DFT results

Crystal; Space group; System; Theory; Remark; Result
HfNbSi2C4; Pm; 2 + 2 superlattice; DFT-PBEsol; -; density of states within about 0.4 eV of the Fermi level 0.289 states/eV per atom
monoclinic TiNi2Pt2; P2/c; superlattice, 2/2 stacking; r2SCAN+rVV10; -; "density of states within about 0.4 eV of the Fermi level 0.984 states/eV per atom; spin polarisation near the Fermi level -32.95 %; largest spin moment on one atom 0.952 μB"
orthorhombic Co3Ni3Pt2; Pmmm; superlattice, 1/1 stacking; DFT-PBEsol; -; "density 13.20 g/cm³; mean distance to the nearest neighbour 2.529 Å; lattice constant a 3.589 Å; lattice constant b 3.643 Å; lattice constant c 7.148 Å; mean distance from Co to its 12 nearest neighbours 2.545 Å"
triclinic RbHSO3; P-1; -; DFT-PBEsol; -; volume 15 Å³/atom
tetragonal CuPN2; I-42d; -; DFT (LDA); -; electron effective mass 0.42 m_e
cubic PtCu3; Pm-3m; -; DFT-PBEsol; -; density of states within about 0.4 eV of the Fermi level 0.475 states/eV per atom
AlB2-type yttrium diboride; P6/mmm; -; SevenNet-0 (machine-learned potential); -; "shear modulus (Hill average) 105.9 GPa; Young's modulus (Hill average) 256.7 GPa; elastic constant C11 292.1 GPa; elastic constant C12 74.79 GPa; elastic constant C13 87.84 GPa; elastic constant C33 251.2 GPa"
monoclinic Bi2VSbO8; P2/c; superlattice, 2/2 stacking; DFT-PBEsol; -; hole mass (harmonic mean over directions) 1.704 m_e
fcc cobalt metal; -; -; GW (G0W0 from PBEsol); -; "density of states within about 0.4 eV of the Fermi level 1.083 states/eV per atom; spin polarisation near the Fermi level -67.43 %"
orthorhombic Co3Ru3Al5Ge; Cmmm; superlattice, 2/2 stacking; MACE-MPA-0 (machine-learned potential); -; formation energy -0.6 eV/atom
monoclinic NaLiTi2S4; P2/m; superlattice, 1/1 stacking; DFT-PBEsol; -; formation energy -1.5 eV/atom
tetragonal Rb2CaMgSb2; P-4m2; -; DFT-PBEsol; -; bulk modulus 21 GPa
monoclinic Al2Si2SbP; Pc; superlattice, 2/2 stacking; DFT-r2SCAN; -; electron effective mass 0.37 m_e
hexagonal MnCrB4; P6/mmm; superlattice, 2/2 stacking; DFT (LDA); doubtful; volume 7 Å³/atom
MgCdS2; I-42d; -; DFT-PBEsol; -; volume 24 Å³/atom
orthorhombic MnFeCo2Ge2; Pmc21; superlattice, 1/1 stacking; DFT-r2SCAN; doubtful: two programs disagree under PBEsol; extinction coefficient at 589 nm 3.367
trigonal Na2TiAlTe4; P-3m1; superlattice, 2/2 stacking; vdW-DF2; -; formation energy -0.7 eV/atom
monoclinic CaMgSn2O6; C2/m; superlattice, 2/2 stacking; DFT-HSE06; -; electron effective mass 0.32 m_e
monoclinic In3GaSe2S2; Pm; -; PBEsol+D3(BJ); doubtful: it includes the strain energy of another functional's geometry; formation energy -0.6 eV/atom
tetragonal TlAgS; P4/nmm; -; rev-vdW-DF2; -; "hole mass (harmonic mean over directions) 0.695 m_e; median energy of the optical transitions 2.736 eV"
rhombohedral Cu2InGaO4; R-3m; superlattice, 1/1 stacking; DFT-HSE06; -; volume 12 Å³/atom
orthorhombic BaLiAs; Cmcm; -; DFT-r2SCAN; -; "density 3.857 g/cm³; mean distance to the nearest neighbour 2.709 Å; lattice constant a 4.866 Å; lattice constant b 15.84 Å; lattice constant c 4.898 Å; mean distance from Li to its 4 nearest neighbours 2.436 Å"
orthorhombic Ta3Ru; Cmcm; -; OFR2; doubtful: it includes the strain energy of another functional's geometry; formation energy -0.2 eV/atom
rhombohedral Nb2Ta2Co6AgIr; R3m; superlattice, 1/1 stacking; DFT-HSE06; -; density of states within about 0.4 eV of the Fermi level 0.561 states/eV per atom